Relaxed structures from a DFT study of these cases:
- bulk polar (Pca21) ZrO2; stress-free
- bulk rock-salt HfN; stress-free
- a shorted capacitor of polar (Pca21) ZrO2 (001) between N-ended HfN(111) electrodes; 8 cation planes thick, rock-salt HfN strained to fit the film, abrupt single-domain model

They can include metastable forms, forms that only their symmetry keeps from distorting, and reference structures, such as a clean host or a free molecule. Many lattices were held, and may come from another functional. Learned potentials proposed many of the starting structures, and made any amorphous part.

A periodic stack of film and electrode (50 Hf, 60 N, 96 O and 48 Zr atoms), relaxed in r2SCAN+rVV10 with its third lattice vector free:
254
Lattice="5.2694 0 0 0 15.1772 0 2.6189 -3.6905 37.1454" pbc="T T T"
Zr 5.101 4.89 0.109
Zr 2.456 7.784 0.093
O 3.307 0.98 0.458
O 0.691 1.62 0.529
O 3.302 11.062 0.535
O 0.655 11.675 0.523
O 3.297 5.987 0.651
O 0.662 6.69 0.655
O 3.988 13.751 1.231
O 1.363 14.115 1.211
O 3.974 3.58 1.286
O 1.383 3.986 1.276
O 4.005 8.675 1.284
O 1.34 9.075 1.295
Zr 2.764 -0.047 2.448
Zr 5.403 12.688 2.428
Zr 5.428 2.568 2.471
Zr 2.778 4.996 2.542
Zr 5.413 7.672 2.548
Zr 2.781 10.098 2.478
O 4.55 0.884 3.121
O 1.912 11.778 3.141
O 1.921 1.632 3.173
O 4.566 5.941 3.182
O 1.928 6.718 3.191
O 4.549 11.03 3.175
O 3.817 13.731 3.73
O 1.185 14.112 3.717
O 3.847 3.587 3.78
O 1.204 3.989 3.768
O 3.836 8.674 3.772
O 1.209 9.078 3.786
Zr 5.076 -0.102 5.006
Zr 2.44 2.629 5.046
Zr 2.439 12.758 5.014
Zr 5.079 4.962 5.054
Zr 2.442 7.704 5.059
Zr 5.071 10.035 5.055
O 3.296 0.899 5.691
O 0.649 1.634 5.694
O 3.285 5.951 5.696
O 0.648 6.711 5.697
O 3.278 11.024 5.692
O 0.653 11.771 5.689
O 4.001 3.595 6.314
O 1.37 3.999 6.31
O 4.001 8.661 6.312
O 1.364 9.07 6.317
O 4.009 13.719 6.283
O 1.372 14.127 6.278
Zr 2.775 -0.081 7.555
Zr 5.408 2.617 7.57
Zr 2.777 4.982 7.578
Zr 5.409 7.682 7.584
Zr 2.772 10.046 7.582
Zr 5.412 12.74 7.559
O 4.558 0.894 8.235
O 1.929 1.648 8.229
O 4.575 5.935 8.213
O 1.945 6.725 8.206
O 4.58 11.002 8.2
O 1.937 11.789 8.211
O 3.851 3.59 8.848
O 1.209 4.002 8.846
O 3.852 8.654 8.841
O 1.217 9.072 8.844
O 3.842 13.717 8.832
O 1.214 14.134 8.83
Zr 5.066 -0.091 10.094
Zr 2.432 2.634 10.1
Zr 5.062 4.97 10.115
Zr 2.446 7.673 10.101
Zr 5.08 10.054 10.099
Zr 2.426 12.753 10.106
O 3.235 10.963 10.649
O 3.277 0.887 10.75
O 5.91 1.657 10.748
O 3.246 5.89 10.682
O 5.87 6.764 10.651
O 5.881 11.834 10.681
O 1.346 -1.019 11.389
O 3.98 3.565 11.397
O 1.362 4.012 11.396
O 3.988 8.638 11.374
O 1.353 9.089 11.375
O 3.996 13.71 11.389
Zr 2.795 -0.04 12.624
Zr 5.431 2.586 12.627
Zr 2.816 4.936 12.644
Zr 5.425 7.642 12.563
Zr 2.789 10.083 12.564
Zr 5.45 12.789 12.638
O 4.696 5.802 13.036
O 2.064 6.827 12.963
O 4.698 10.899 12.963
O 2.059 11.921 13.037
O 4.617 0.823 13.229
O 1.983 1.723 13.229
O 3.964 8.634 13.93
O 1.329 9.09 13.93
O 1.263 -0.919 13.957
O 3.899 3.465 13.961
O 1.243 4.007 13.959
O 3.877 13.717 13.955
Zr 2.524 7.52 14.892
Zr 5.159 10.204 14.891
Zr 5.003 4.839 15.109
O 3.131 5.688 15.148
Zr 2.367 12.883 15.106
Zr 4.998 -0.06 15.203
Zr 2.364 2.608 15.206
O 5.764 12.036 15.151
O 5.818 6.792 15.28
O 3.181 10.93 15.277
O 3.115 0.758 15.551
O 5.75 1.789 15.552
O 3.757 -1.568 16.624
O 1.263 -0.969 16.612
O 3.898 3.517 16.615
O 6.393 4.116 16.627
O 3.524 8.408 16.691
O 6.159 9.312 16.689
Zr 5.419 7.354 17.191
Zr 2.785 10.367 17.188
O 4.734 0.486 17.617
O 2.1 2.063 17.617
Zr 2.736 0.158 17.657
Zr 5.37 2.39 17.66
O 4.197 5.909 17.72
O 1.564 11.813 17.717
O 1.809 6.466 17.791
O 4.445 11.255 17.784
Zr 2.645 4.573 17.914
Zr 5.279 13.149 17.907
Hf 3.089 7.66 18.906
Hf 5.724 10.062 18.901
N 5.127 8.121 19.235
N 2.493 9.603 19.233
N 2.453 0.384 19.815
N 5.088 2.164 19.819
N 5.082 -1.257 19.888
N 2.446 3.805 19.896
N 5.043 5.396 20.273
N 2.416 12.331 20.263
N 2.376 6.925 20.529
N 5.015 10.803 20.522
Hf 5.91 0.475 20.917
Hf 3.274 2.079 20.919
Hf 3.272 -1.2 21.029
Hf 5.903 3.756 21.035
Hf 5.731 7.163 21.048
Hf 3.099 10.566 21.042
Hf 3.268 5.294 21.274
Hf 5.91 12.436 21.258
N 4.161 0.513 22.321
N 6.795 2.036 22.33
N 6.785 -1.011 22.44
N 4.146 3.554 22.452
N 6.785 5.058 22.637
N 4.157 12.658 22.626
N 6.805 11.14 22.74
N 4.165 6.576 22.753
N 6.659 8.09 22.823
N 4.031 9.624 22.818
Hf 5.049 -0.93 23.84
Hf 2.428 0.534 23.787
Hf 5.058 2.005 23.796
Hf 2.405 3.478 23.856
Hf 5.026 5.009 23.943
Hf 2.324 6.566 23.948
Hf 4.909 8.103 23.949
Hf 2.279 9.597 23.929
Hf 4.969 11.142 23.918
Hf 2.401 12.714 23.931
N 5.871 -2.497 25.216
N 3.291 -0.969 25.221
N 5.943 0.534 25.212
N 3.305 2.026 25.216
N 5.917 3.515 25.236
N 3.236 5.037 25.249
N 5.847 6.571 25.296
N 3.196 8.097 25.317
N 5.841 9.63 25.305
N 3.226 11.152 25.266
Hf 4.137 -2.495 26.6
Hf 6.777 -0.991 26.574
Hf 4.146 0.521 26.553
Hf 6.788 2.035 26.567
Hf 4.144 3.551 26.599
Hf 6.765 5.048 26.626
Hf 4.108 6.558 26.642
Hf 4.097 9.637 26.645
Hf 6.752 11.168 26.628
Hf 6.733 8.093 26.654
N 2.385 -2.502 27.973
N 5.017 -0.961 27.958
N 2.397 0.528 27.961
N 5.024 2.03 27.966
N 2.383 3.537 27.991
N 5.005 5.061 28.001
N 2.357 6.582 28.015
N 4.972 8.096 28.008
N 2.343 9.619 28.001
N 4.983 11.127 27.982
Hf 5.867 -2.513 29.274
Hf 3.248 -0.991 29.35
Hf 5.93 0.525 29.372
Hf 3.252 2.008 29.39
Hf 5.881 3.571 29.39
Hf 3.272 5.061 29.413
Hf 5.86 6.557 29.419
Hf 3.222 8.134 29.421
Hf 5.905 9.624 29.404
Hf 3.231 11.139 29.368
N 6.747 -1.044 30.477
N 4.197 0.508 30.508
N 6.752 2.088 30.515
N 4.109 3.488 30.525
N 6.81 5.067 30.54
N 4.172 9.634 30.534
N 6.726 11.197 30.491
N 4.108 -2.509 30.565
N 4.088 6.654 30.554
N 6.725 8.05 30.554
Hf 2.37 -2.52 32.169
Hf 5.023 -0.908 32.183
Hf 5.025 11.067 32.204
Hf 4.955 2.088 32.3
Hf 2.32 3.532 32.28
Hf 2.384 6.621 32.282
Hf 4.988 8.082 32.306
N 3.293 5.058 33.042
N 5.868 -2.504 33.058
N 5.92 0.567 33.104
N 5.931 9.591 33.127
N 3.237 11.124 33.085
N 3.283 -1.056 33.157
N 3.234 2.059 33.293
N 5.871 3.559 33.275
N 5.936 6.644 33.276
N 3.305 8.013 33.414
Hf 2.417 0.414 34.132
Hf 5.005 5.135 34.156
Hf 2.434 9.678 34.165
O 6.432 10.063 35.846
O 3.671 10.212 35.848
O 6.444 0.15 35.886
O 3.701 0.367 35.889
O 6.303 5.017 35.902
O 3.774 5.162 35.9
Zr 5.088 -0.851 37.023
Zr 5.064 9.184 37.044
Zr 7.697 6.152 37.059
Zr 7.706 11.295 37.106
